DFT results

RbSb2Se4 in P-1 / a photodiode's simulation (drift-diffusion, with HSE06's gap and AMSET on r2SCAN's bands) / bandwidth × quantum efficiency 0.00 GHz / quantum efficiency η at λ = 780 nm 0.00 %